[GGA-PBEsol] polar o-phase (Pca21) HfO2 containing uncompensated O vacancies at a site concentration of 1.56%, Hf32O63 supercell in its lowest-energy orientation, clamped to the +2% biaxially strained (001) plane of the polar phase (remark: not checked against measurements): shortest edge length of the pseudo-cubic unit cell = 4.952 angstrom, pseudocubic lattice parameter b_pc, with a_pc ≤ b_pc ≤ c_pc = 5.117 angstrom, longest pseudocubic lattice parameter = 5.331 angstrom
[GGA-PBEsol] polar orthorhombic (Pca21) Hf0.5Zr0.5O2 with Ga on 6.25% of the cation sites and compensating vacancies on 1.56% of the O sites, epitaxial constraint: polar phase (111), biaxial strain +1%, orientation of lowest energy for this phase, 1 SQS, Hf15Zr15Ga2O63 (remark: not checked against measurements): shortest edge length of the pseudo-cubic unit cell = 5.036 angstrom, pseudocubic lattice parameter b_pc, with a_pc ≤ b_pc ≤ c_pc = 5.064 angstrom, longest pseudocubic lattice parameter = 5.262 angstrom
[r²SCAN] monoclinic HfO2, space group P21/c, with Ti substituted on 6.25% of the cation sublattice, epitaxial constraint: polar phase (001), biaxial strain -1%, orientation of lowest energy for this phase, 1 SQS, Hf30Ti2O64 (remark: not checked against measurements): shortest edge length of the pseudo-cubic unit cell = 4.961 angstrom, pseudocubic lattice parameter b_pc, with a_pc ≤ b_pc ≤ c_pc = 5.190 angstrom, longest pseudocubic lattice parameter = 5.300 angstrom
[r²SCAN] monoclinic (P21/c) Hf0.5Zr0.5O2 with Gd on 6.25% and Si on 3.12% of cation sites and compensating vacancies on 1.56% of O sites, cell and ions relaxed to zero stress, single Zr15Hf14Gd2SiO63 SQS cell (remark: not checked against measurements): shortest edge length of the pseudo-cubic unit cell = 5.173 angstrom, pseudocubic lattice parameter b_pc, with a_pc ≤ b_pc ≤ c_pc = 5.204 angstrom, longest pseudocubic lattice parameter = 5.354 angstrom
[GGA-PBEsol] vacancy-compensated Tm-doped ZrO2 (monoclinic, P21/c) with 18.8% Tm on cation sites and 4.69% vacancies on O sites, cell and ions relaxed to zero stress, single Zr26Tm6O61 SQS cell (remark: not checked against measurements; the monoclinic phase is strongly distorted): shortest edge length of the pseudo-cubic unit cell = 5.189 angstrom, pseudocubic lattice parameter b_pc, with a_pc ≤ b_pc ≤ c_pc = 5.196 angstrom, longest pseudocubic lattice parameter = 5.321 angstrom
[r2SCAN+rVV10] Pb:Hf0.5Zr0.5O2 in the antipolar Pbca phase, 3.12 cation% Pb, with compensating V_O on 1.56% of O sites, cell and ions relaxed to zero stress, single Zr16Hf15PbO63 SQS cell (remark: not checked against measurements): shortest edge length of the pseudo-cubic unit cell = 5.008 angstrom, pseudocubic lattice parameter b_pc, with a_pc ≤ b_pc ≤ c_pc = 5.088 angstrom, longest pseudocubic lattice parameter = 5.255 angstrom
[HSE] P42/nmc tetragonal Hf0.5Zr0.5O2, Sm on 12.5% of cation sites, compensating O vacancies on 3.12% of O sites, cell and ions relaxed to zero stress, single Hf14Zr14Sm4O62 SQS cell (remark: not checked against measurements; the tetragonal cell is distorted, and is tetragonal only on average; nearer to cubic than to tetragonal): shortest edge length of the pseudo-cubic unit cell = 5.135 angstrom, pseudocubic lattice parameter b_pc, with a_pc ≤ b_pc ≤ c_pc = 5.151 angstrom, longest pseudocubic lattice parameter = 5.153 angstrom
[GGA-PBEsol] tetragonal (P42/nmc) ZrO2 with Sr on 3.12% of the cation sites and compensating vacancies on 1.56% of the O sites, clamped to the polar phase's (111) plane at +1% biaxial strain, in its own lowest orientation, one quasi-random Zr31SrO63 cell (remark: not checked against measurements; the tetragonal cell has distorted in this method): shortest edge length of the pseudo-cubic unit cell = 5.105 angstrom, pseudocubic lattice parameter b_pc, with a_pc ≤ b_pc ≤ c_pc = 5.110 angstrom, longest pseudocubic lattice parameter = 5.209 angstrom
[r2SCAN+rVV10] vacancy-compensated Eu-doped Hf0.5Zr0.5O2 (monoclinic, P21/c) with 18.8% Eu on cation sites and 4.69% vacancies on O sites, cell and ions relaxed to zero stress, single Hf13Zr13Eu6O61 SQS cell (remark: not checked against measurements): shortest edge length of the pseudo-cubic unit cell = 5.206 angstrom, pseudocubic lattice parameter b_pc, with a_pc ≤ b_pc ≤ c_pc = 5.231 angstrom, longest pseudocubic lattice parameter = 5.343 angstrom
[r²SCAN] monoclinic (P21/c) ZrO2 with Si on 6.25% of the cation sites, clamped to the polar phase's (111) plane at +3% biaxial strain, in its own lowest orientation, one quasi-random Zr30Si2O64 cell (remark: not checked against measurements): shortest edge length of the pseudo-cubic unit cell = 5.018 angstrom, pseudocubic lattice parameter b_pc, with a_pc ≤ b_pc ≤ c_pc = 5.227 angstrom, longest pseudocubic lattice parameter = 5.305 angstrom
[r²SCAN] polar orthorhombic (Pca21) Hf0.5Zr0.5O2 with La on 6.25% of the cation sites and compensating vacancies on 1.56% of the O sites, clamped to the polar phase's (111) plane at +1% biaxial strain, in its own lowest orientation, one quasi-random Hf15Zr15La2O63 cell (remark: not checked against measurements): shortest edge length of the pseudo-cubic unit cell = 5.101 angstrom, pseudocubic lattice parameter b_pc, with a_pc ≤ b_pc ≤ c_pc = 5.142 angstrom, longest pseudocubic lattice parameter = 5.318 angstrom
[GGA-PBEsol] vacancy-compensated In-doped Hf0.5Zr0.5O2 (monoclinic, P21/c) with 18.8% In on cation sites and 4.69% vacancies on O sites, cell and ions relaxed to zero stress, single Hf13Zr13In6O61 SQS cell (remark: not checked against measurements): shortest edge length of the pseudo-cubic unit cell = 5.163 angstrom, pseudocubic lattice parameter b_pc, with a_pc ≤ b_pc ≤ c_pc = 5.179 angstrom, longest pseudocubic lattice parameter = 5.309 angstrom
[r²SCAN] antipolar orthorhombic Hf0.5Zr0.5O2 (space group Pbca) in which yttrium and gallium substitute for 6.25% and 6.25% of the cations, respectively, and 3.12% of the oxygen sites are left empty to compensate, cell and ions relaxed to zero stress, single Hf14Zr14Y2Ga2O62 SQS cell (remark: not checked against measurements): shortest edge length of the pseudo-cubic unit cell = 5.042 angstrom, pseudocubic lattice parameter b_pc, with a_pc ≤ b_pc ≤ c_pc = 5.105 angstrom, longest pseudocubic lattice parameter = 5.244 angstrom
[GGA-PBEsol] antipolar orthorhombic HfO2 (space group Pbca) in which aluminum and gadolinium substitute for 3.12% and 3.12% of the cations, respectively, and 1.56% of the oxygen sites are left empty to compensate, cell and ions relaxed to zero stress, single Hf30AlGdO63 SQS cell (remark: not checked against measurements): shortest edge length of the pseudo-cubic unit cell = 4.999 angstrom, pseudocubic lattice parameter b_pc, with a_pc ≤ b_pc ≤ c_pc = 5.059 angstrom, longest pseudocubic lattice parameter = 5.214 angstrom
[r2SCAN+rVV10] polar orthorhombic (Pca21) HfO2 with Mg on 3.12% of the cation sites and compensating vacancies on 1.56% of the O sites, epitaxial constraint: polar phase (111), biaxial strain -2%, orientation of lowest energy for this phase, 1 SQS, Hf31MgO63 (remark: not checked against measurements): shortest edge length of the pseudo-cubic unit cell = 4.987 angstrom, pseudocubic lattice parameter b_pc, with a_pc ≤ b_pc ≤ c_pc = 5.022 angstrom, longest pseudocubic lattice parameter = 5.178 angstrom
[r²SCAN] vacancy-compensated Sc-doped HfO2 (monoclinic, P21/c) with 6.25% Sc on cation sites and 1.56% vacancies on O sites, epitaxial constraint: polar phase (111), biaxial strain +1%, orientation of lowest energy for this phase, 1 SQS, Hf30Sc2O63 (remark: not checked against measurements): shortest edge length of the pseudo-cubic unit cell = 4.929 angstrom, pseudocubic lattice parameter b_pc, with a_pc ≤ b_pc ≤ c_pc = 5.090 angstrom, longest pseudocubic lattice parameter = 5.281 angstrom